Simulation summary

Formula	Space group	Case	Functional	Remark	Result
double perovskite Ba2ZnMoO6	-	(111) surface, outermost layer half a layer of Zn, subsurface BaO3, from the bulk band edges	HSE06	-	ionization energy 5.5 eV
CuPdSbS3	P2_12_12_1	F dopant on a S site (F_{S}), 4a position (0.22, 0.13, 0.91), optimal growth conditions for forming this defect	r2SCAN with HSE06 band edges	further charges may be stable	formation energy with Fermi level at valence band top (charge +1) 0.52 eV; formation energy with Fermi level at valence band top (charge 0) 1.43 eV; formation energy with Fermi level at valence band top (charge -1) 2.29 eV
BeCdSi2P4	I-4	O dopant on a P site (O_{P})	r2SCAN with HSE06 band edges	further charges may be stable	emission width at 300 K (hole capture at charge -1) 0.41 eV
BiTa7O19	P-6c2	Ti on Ta's site, site 12l at 0.03 0.33 0.16	r2SCAN with HSE06 band edges	-	transition level above valence band (+3/+2) 0.48 eV; transition level below conduction band (+3/+2) 3.94 eV; transition level above valence band (0/-1) 0.91 eV; transition level below conduction band (0/-1) 3.50 eV
polar orthorhombic HfO2	-	interstitial C diffusion, q=-2	HSE06	In earlier runs, with structures that HSE06 relaxed itself, its barrier was 1.23 eV, so r2SCAN's may not suit this or the later methods; this method missed its lab check	migration barrier (along [0 0 1]) 1.10 eV
Ag2PtF6	R-3	(01-12) surface, outermost layer F, subsurface Ag, from the bulk band edges	r2SCAN+rVV10	-	ionization energy 7.9 eV
stibioclaudetite (SbAsO3)	P21/c	As on Sb's site, in the growth that favours it most	r2SCAN+rVV10 with HSE06 band edges	-	formation energy with Fermi level in mid gap 0.08 eV
Nb4AlC3	P63/mmc	neutral C vacancy, site 2a at 0 0 0, C-rich	r2SCAN	-	unrelaxed formation energy 0.88 eV; change of net moment 0.0 μB
T2-MgAl2C2	P-3m1	Mg vacancy	r2SCAN with HSE06 band edges	further charges may be stable	transition level above valence band (0/-1) 0.02 eV; transition level below conduction band (0/-1) 2.47 eV; transition level above valence band (-1/-2) 0.09 eV; transition level below conduction band (-1/-2) 2.40 eV
alpha-GeSe	Pnma	vacant Se site (Va_{Se})	r2SCAN+rVV10 with HSE06 band edges	-	emission width at 300 K (electron capture at charge +2) 0.33 eV
WSeS	P-3m1	Pm on W's site	r2SCAN+rVV10 with HSE06 band edges	further charges may be stable; 4f levels left out	transition level above valence band (0/-1) 0.32 eV; transition level below conduction band (0/-1) 1.07 eV
MgSe0.111S0.889	F-43m	random alloy	HSE06	-	gaps to the conduction edge at other points (X) 4.67 eV